DFT results

- 3C-SiC (space group F-43m, #216), Ni_Si, 1 × 10^20 defects per cm^3, each with charge -1 and 3 unpaired electrons, no phonon scattering by free carriers: PBEsol (partly with r²SCAN force constants) + T-matrix and Boltzmann transport (remark: the same calculation in r2SCAN missed its lab check on dopants that give free carriers; the defect's scattering is probably a little low; leaves out scattering by the defect's spin or reorientation; may not be converged in the phonon mesh; from a small supercell, whose images affect the defect strongly) 300 K lattice thermal conductivity with phonon MFPs boundary-limited to 20 nm 29.1 W m⁻¹ K⁻¹, 300 K lattice thermal conductivity with phonon MFPs boundary-limited to 100 nm 63.3 W m⁻¹ K⁻¹, 300 K lattice thermal conductivity with phonon MFPs boundary-limited to 1000 nm 112 W m⁻¹ K⁻¹